Calculated properties

| crystal | symmetry | theory | energy of formation [eV per atom] | measured |
|---|---|---|---|---|
| Zn2(CO3)S | Pmma | r2SCAN+rVV10 | -1.27 | - |
| BaBiCuF7 | P1 | r2SCAN | -2.84 | - |
| InSbTe | R-3m | r2SCAN+rVV10 | -0.26 | - |
| Sr4CoFeN4 | P21/m | r2SCAN | -0.71 | - |
| AgPtSe2 | P21/m | r2SCAN+rVV10 | -0.30 | - |
| WTcO4 | I41md | r2SCAN | -1.93 | - |
| rhombohedral boron carbide | R-3m | SCAN | -0.05 | formation enthalpy -71 kJ/mol (298 K) |
| ScMn3Si | Pm | r2SCAN | -0.37 | - |
| LaBiFe2O6 | Pmn21 | r2SCAN | -2.12 | - |
| Mg2MnSnO6 | P-1 | r2SCAN+U+rVV10 | -2.38 | - |
| HfTiMn3Si | R3m | r2SCAN | -0.38 | - |
| LiMn2O3 | P-1 | r2SCAN+U | -2.10 | - |
| P2O2Te | P1 | r2SCAN+rVV10 | -1.14 | - |
| In3B4 | C2/m | r2SCAN | 0.10 | - |
| Li3Mn(CO3)3 | Ama2 | r2SCAN+U | -1.86 | - |
| PbHgO3 | R-3c | r2SCAN | -0.71 | - |